At the r2SCAN level, ErGa2 on ZnO(000-1) shows a specific interfacial energy of -3.54 J m-2.

At the r2SCAN level, ZrSi on InGaAs2(110) shows a specific interfacial energy of 0.74 J m-2.

At the r2SCAN+rVV10 level, rhombohedral Sb2Te3(0001) deposited on cubic Na2Se(111) shows an ideal work of separation (W_sep) of 0.25 J m-2, a shortest film–substrate distance of 3.23 angstrom and a potential step due to the interface dipole of 0.48 eV.

According to r2SCAN with hybrid band edges, a GaN channel with an a-La0.9Ga0.1O1.5 dielectric (remark: a learned potential made the glass) has a hole injection barrier of 0.337 eV.

At the r2SCAN+rVV10 level, body-centered tetragonal In(001) deposited on tetragonal TiAlN2(001) [rock salt (100)] shows an ideal work of separation (W_sep) of 1.38 J m-2, a shortest film–substrate distance of 2.64 angstrom and a contact potential difference of 2.38 eV.

According to r2SCAN+rVV10, the GaSe/BiITe vdW heterojunction has an interlayer adhesion energy of 11.60 meV/Å², a separation between the two sheets of 3.652 angstrom and an interface dipole barrier of -0.018 eV.

According to r2SCAN with HSE06 band edges, Mg3Ni on a-SiO2 (remark: a learned potential made the glass; doubtful) has a p-SBH of 5.768 eV.

At the r2SCAN with HSE06 band edges level, TaPd3 on c-BN(001) (remark: this method failed its lab check) shows an n-SBH of 3.08 eV and a p-SBH of 2.70 eV.

According to r2SCAN+rVV10, cubic SrSe(100) deposited on rhombohedral ScAlCO(01-12) has an ideal work of separation (W_sep) of 0.47 J m-2, a shortest film–substrate distance of 2.55 angstrom and a potential step due to the interface dipole of -0.54 eV.

At the r2SCAN+rVV10 with HSE06 band edges level, cubic CsH(111) deposited on fergusonite NdNbO4(22-1) (remark: 4f levels left out) shows an Ev(film) - Ev(substrate) of 4.65 eV and an Ec(film) - Ec(substrate) of 2.68 eV.

According to r2SCAN with HSE06 band edges, crystalline WYC2 on a-Al2O3 (remark: a learned potential made the glass; doubtful) has a p-SBH of 4.646 eV.

At the r2SCAN level, Ti3Pd5 on AlN(10-10) shows a specific interfacial energy of 1.91 J m-2.

At the HSE06 + spin-orbit coupling level, the AlAs0.0625P0.875Sb0.0625/ZnS0.75Te0.25 heterojunction (substrate: GaAs(110)) shows an Ev(first layer) - Ev(second layer) of 0.261 eV, a computed bandgap of the first layer of 1.787 eV and a computed bandgap of the second layer of 2.095 eV.

According to a dielectric-dependent hybrid + spin-orbit coupling, the PbHfO3/PbSnO3 heterojunction (substrate: PbHfO3(001)) has an Ev(first layer) - Ev(second layer) of 0.337 eV, a computed bandgap of the first layer of 3.484 eV and a computed bandgap of the second layer of 3.027 eV.

At the r2SCAN+rVV10 level, trigonal CaSb2O6(10-12) deposited on tetragonal ZnGeP2(100) shows an ideal work of separation (W_sep) of 1.43 J m-2, a shortest film–substrate distance of 1.64 angstrom and a potential step due to the interface dipole of 0.01 eV.

At the r2SCAN with HSE06 band edges level, HfSi2 on GaSb(100) (remark: this method failed a lab check: a barrier's change between two contacts on one III–V crystal; this method failed a lab check: a barrier's change between two nitrides or other such compounds on Si or Ge) shows an n-SBH of 0.20 eV and a p-SBH of 0.34 eV.